Crystal; Case; Functional; Remark; Result
Au-Ag compound Au8Ag; (110)-oriented slab, about 12 Å thick ({100} on the underlying cubic axes), with Pt for the outermost Au; HSEsol; -; D(E) averaged from about 0.2 eV below to about 0.2 eV above EF 0.368 states/eV per atom
double perovskite OsYBa2O6; hafnium substituting for yttrium, 1 in 4; revPBE0; "not the ground state; doubtful: differences from other cells or methods may come from unequal k-meshes, smearings or other settings"; highest spin magnetic moment among all atomic sites 1.931 μB